{"compound": "Sr2HgF6", "space_group": "Immm", "method": "r2SCAN", "volume per atom [Å³/atom]": 15.5}
{"compound": "ordered Sr₀.₅Ca₀.₅Sb₂", "space_group": "P1̄", "system": "+1% biaxial strain in the (001) plane", "method": "r²SCAN+rVV10", "volume per atom [Å³/atom]": 30.7}